DFT results

We ran r²SCAN+rVV10 on C$_{12}$H$_{14}$O$_{2}$S (P2$_{1}$) and found that its avg. Bader charge (C) is 0.04 e, its avg. Bader charge (H) is 0.05 e, its avg. Bader charge (O) is -1.26 e and its avg. Bader charge (S) is 1.32 e.
We ran r²SCAN on Zn$_{4}$ZrSc (F-43m) and found that its avg. Bader charge (Sc) is 1.38 e, its avg. Bader charge (Zr) is 1.07 e and its avg. Bader charge (Zn) is -0.61 e.
We ran r²SCAN on α-zinc metaphosphate and found that its avg. Bader charge (Zn) is 1.49 e, its avg. Bader charge (P) is 3.89 e and its avg. Bader charge (O) is -1.54 e.
We ran r²SCAN on Fe$_{5}$Mn$_{2}$V (I4/mmm) and found that its avg. Bader charge (V) is 0.84 e, its avg. Bader charge (Mn) is 0.21 e and its avg. Bader charge (Fe) is -0.25 e.
When C$_{4}$H$_{11}$NO$_{2}$ (P2$_{1}$/c) is calculated with r²SCAN+rVV10, the avg. Bader charge (C) is 0.35 e, the avg. Bader charge (H) is 0.20 e, the avg. Bader charge (O) is -1.22 e and the avg. Bader charge (N) is -1.14 e.
We ran r²SCAN on olivine-type InLiSiO$_{4}$ and found that its avg. Bader charge (Li) is 0.91 e, its avg. Bader charge (In) is 2.05 e, its avg. Bader charge (Si) is 3.30 e and its avg. Bader charge (O) is -1.56 e.
We ran r²SCAN+rVV10 on C$_{21}$H$_{15}$NS$_{2}$ (P-1) and found that its avg. Bader charge (C) is 0.00 e, its avg. Bader charge (H) is 0.06 e, its avg. Bader charge (N) is -1.25 e and its avg. Bader charge (S) is 0.20 e.
When VPu$_{2}$Tl$_{3}$S$_{6}$ (C2/m) is calculated with r²SCAN, the avg. Bader charge (Tl) is 0.60 e, the avg. Bader charge (Pu) is 1.82 e, the avg. Bader charge (V) is 1.49 e and the avg. Bader charge (S) is -1.15 e.